Computed values

isolated slab with 6 metal-atom layers built from bulk P42/nmc HfO2 in the (110) orientation, indexed in a 3.6 × 3.6 × 5.2 Å basis, double-sided replacement of oxygen with NH, 1 per side per 26 Å² cell
functional: r2SCAN+rVV10
remark: not checked against measurements; the film left that phase as it relaxed, and what it became depends on the search
surface excess energy per unit area, averaged over the top and bottom surfaces and referenced to the crystal and free NH3 and H2O at 0 K: 2.350 J/m2
E_form referenced to monoclinic P21/c bulk and free molecular NH3 and H2O at 0 K: 763.3 meV per cation

a free-standing (101) film of 8 cation layers cut from polar orthorhombic (Pca21) Hf0.5Zr0.5O2, polar axis c, Hf and Zr in alternate planes, at -1.5% biaxial strain, bare, faces named by its polarization as cut
functional: one-shot HSE06 on r2SCAN+rVV10 orbitals and geometries
remark: not checked against measurements; the film left that phase as it relaxed, and what it became depends on the search
surface excess energy per unit area, averaged over both sides and referenced to the equally strained crystal: 1.779 J/m2
formation energy from unstrained monoclinic (P21/c) bulk: 580.4 meV per cation